First-principles data

| Formula | System | Functional | Remark | Result |
|---|---|---|---|---|
| C at the Σ7(321)[-111] symmetric tilt GB in fcc Cu | interstitially segregated, 4.18 solute atoms per square nanometre | r2SCAN + Landauer transport | this method missed its lab check on pure metals' clean boundaries; may not be converged | additional specific resistance due to the solute 0.386 fΩ m²; areal resistance 0.543 fΩ m²; mean probability of electron backscattering at the interface 38.3 %; G/A (Landauer) 0.7053 ×10¹⁵ S/m² |
| Ni substituting for Mo at the (112)[1-10] symmetric tilt grain boundary in C11b MoSi2 | 4.89 solute atoms per nm² | PBEsol + Landauer transport | the same calculation in r2SCAN missed its lab check on pure metals' clean boundaries; the solute changed the boundary's structure; may not be converged; sensitive to the cell, as the crystal has few channels | additional specific resistance due to the solute 29.2 fΩ m²; areal resistance 42.9 fΩ m²; mean probability of electron backscattering at the interface 86.1 %; G/A (Landauer) 0.02008 ×10¹⁵ S/m² |
| P substituting for Ru at the Σ3 (112)[1-10] symmetric tilt grain boundary in CsCl-type RuAl | 2.29 solute atoms per nm² | PBEsol + Landauer transport | the same calculation in r2SCAN missed its lab check on pure metals' clean boundaries; the solute changed the boundary's structure; may not be converged | additional specific resistance due to the solute 0.631 fΩ m²; areal resistance 1.25 fΩ m²; mean probability of electron backscattering at the interface 63.2 %; G/A (Landauer) 0.5038 ×10¹⁵ S/m² |
| Cu substituting for Ni at the Σ3 (112)[1-10] symmetric tilt grain boundary in CsCl-type NiAl | segregant areal density 2.49 nm^-2 | PBEsol + Landauer transport | the same calculation in r2SCAN missed its lab check on pure metals' clean boundaries; may not be converged | additional specific resistance due to the solute 0.010 fΩ m²; areal resistance 0.291 fΩ m²; mean probability of electron backscattering at the interface 23.4 %; G/A (Landauer) 0.8043 ×10¹⁵ S/m² |
| interstitial O atom at the 48.9° asymmetric Σ51 grain boundary (1 -4 0)/(-10 -2 7) of bcc Mo | 121 sites prescreened with a machine-learned potential, this one at rank 76 from the most stable, 0.81 solute atoms per square nanometre | LAK + Landauer transport | the same calculation in r2SCAN missed its lab check on pure metals' clean boundaries; the solute changed the boundary's structure | additional specific resistance due to the solute -0.030 fΩ m²; areal resistance 1.04 fΩ m²; average electron reflection coefficient, incident from the (1 -4 0) grain 55.8 %; average electron reflection coefficient, incident from the (-10 -2 7) grain 53.7 %; G/A (Landauer) 0.5284 ×10¹⁵ S/m² |
| Ni at the Σ5 (310)[001] symmetric tilt grain boundary in fcc Rh | substituting for Rh, 4.38 solute atoms per nm² | PBEsol + Landauer transport | the same calculation in r2SCAN missed its lab check on pure metals' clean boundaries; the functionals differ widely on the added resistance; what a magnetic solute adds depends strongly on the functional; the functionals differ on the solute's moment; may not be converged; its magnetic state is unsure | additional specific resistance due to the solute -0.040 fΩ m²; areal resistance 0.503 fΩ m²; mean probability of electron backscattering at the interface 54.2 %; G/A (Landauer) 1.077 ×10¹⁵ S/m² |
| fcc Ir Σ11 (113)[1-10] symmetric tilt GB with Mo at the boundary | substitutional solute on the Ir site, 1.17 atoms nm⁻² | r2SCAN + Landauer transport | this method missed its lab check on pure metals' clean boundaries; the solute hardly binds there; the solute's site lies off the boundary plane; may not be converged | additional specific resistance due to the solute 0.060 fΩ m²; areal resistance 0.344 fΩ m²; mean probability of electron backscattering at the interface 41.2 %; G/A (Landauer) 1.198 ×10¹⁵ S/m² |
| Ag at the (10-12)[1-210] symmetric tilt grain boundary in hcp Ru | substituting for Ru, 1.46 solute atoms per nm² | PBEsol + Landauer transport | the same calculation in r2SCAN missed its lab check on pure metals' clean boundaries; may not be converged | additional specific resistance due to the solute 0.007 fΩ m²; areal resistance 0.551 fΩ m²; mean probability of electron backscattering at the interface 48.9 %; G/A (Landauer) 0.8864 ×10¹⁵ S/m² |
| interstitial H at the (101) twin boundary in C54 TiSi2 | 2.49 solute atoms per nm², with a the shortest axis and c the longest | LAK + Landauer transport | the same calculation in r2SCAN missed its lab check on pure metals' clean boundaries; the solute hardly binds there; the solute's site lies off the boundary plane; may not be converged | additional specific resistance due to the solute 0.213 fΩ m²; areal resistance 1.18 fΩ m²; mean probability of electron backscattering at the interface 43.3 %; G/A (Landauer) 0.3673 ×10¹⁵ S/m² |
| S at the asymmetric 35.4° grain boundary (1 -4 1)/(-11 -4 5) (Σ27) in L12 Al3Sc | lowest-energy solute arrangement identified, 1.88 per nm² | r2SCAN + Landauer transport | this method missed its lab check on pure metals' clean boundaries; the solute changed the boundary's structure; a lower structure may exist | additional specific resistance due to the solute 0.25 fΩ m²; areal resistance 2.01 fΩ m²; average electron reflection coefficient, incident from the (1 -4 1) grain 54.0 %; average electron reflection coefficient, incident from the (-11 -4 5) grain 52.9 %; G/A (Landauer) 0.2656 ×10¹⁵ S/m² |
| Ni substituting for Al at the (101)[010] symmetric tilt grain boundary in θ-CuAl2 | 1.08 solute atoms per nm² | PBEsol + Landauer transport | the same calculation in r2SCAN missed its lab check on pure metals' clean boundaries; a lower structure of the clean boundary exists; may not be converged | additional specific resistance due to the solute -0.039 fΩ m²; areal resistance 0.598 fΩ m²; mean probability of electron backscattering at the interface 37.7 %; G/A (Landauer) 0.6302 ×10¹⁵ S/m² |
| O_i at the asymmetric 104° (2 -3 5)/(-1 0 -1) GB in NiSi (MnP type) | 156 sites prescreened with a machine-learned potential, this one at rank 49 from the most stable, 0.79 solute atoms per square nanometre | LAK + Landauer transport | the same calculation in r2SCAN missed its lab check on pure metals' clean boundaries; may depend on the cell's size; may not be converged | additional specific resistance due to the solute 0.080 fΩ m²; areal resistance 2.09 fΩ m²; average electron reflection coefficient, incident from the (2 -3 5) grain 53.8 %; average electron reflection coefficient, incident from the (-1 0 -1) grain 57.0 %; G/A (Landauer) 0.2652 ×10¹⁵ S/m² |